First-principles data

r²SCAN+rVV10 predicts that Fe_5 cluster on low-cristobalite SiO₂(101) with 4.9 single silanol groups per square nanometre (putative global minimum, unreacted with the surface) (remark: this method missed its lab check; rests on an intact structure that is metastable against reacting with the surface) has an energy released per atom when isolated adatoms aggregate into the cluster (positive if exothermic) of 1.66 eV, an energy per metal atom referenced to the bulk phase of the metal of 2.42 eV, a binding energy per atom relative to free atoms (positive = bound) of 2.47 eV and a reaction energy for dissociation into adsorbed fragments of 3 and 2 atoms of 3.83 eV. HSE06+D3(BJ)//r²SCAN+rVV10 predicts that a 6-atom In cluster on the β-Si₃N₄(10-10) surface with NH₂ and NH groups at 4.5 and 4.5 per nm², respectively (putative global minimum, unreacted with the surface) (remark: the same calculation in r2SCAN+rVV10 missed its lab check) has an energy released per atom when isolated adatoms aggregate into the cluster (positive if exothermic) of 0.79 eV, a binding energy per atom relative to free atoms (positive = bound) of 1.85 eV and a reaction energy for dissociation into adsorbed fragments of 4 and 2 atoms of 1.09 eV.